Q: What does optB88-vdW give for Ge3O8Ti (P3m1, no. 156) (remark: doubtful: it includes the strain energy of another functional's geometry)?
A: The energy of mixing from TiO2 and GeO2 in the P63/mmc structure is -26.30 meV/atom.